Calculations on a V_O–H pair near the Al₂SiO₅/GaN(0001) heterointerface (1.1 Å from the N-face GaN (000-1) interface (interface 2) into the amorphous Al₂SiO₅) with HISS (remark: one site in one model; the passivant doesn't stay bonded at the defect; includes a wider rearrangement of the stack; its depth differs with its charge; the same calculation in HSE06 missed its lab check) yield an Et − Ev (+3/+1), GaN of 2.89 eV.
Calculations on a Ga vacancy near the interface of HfO2 on GaAs(110) (7.1 Å into the GaAs from interface 2, the lower (110) face of GaAs against HfO2, at a site bonded to 4 As) with HSE06 hybrid DFT (remark: one site in one model; the defect moves or rebonds away from this site) yield a net spin polarization N↑ − N↓ in charge state +3 of 0.00 Bohr magnetons and a d(As–As), shortest across the vacancy in the +3 charge state of 2.47 Å.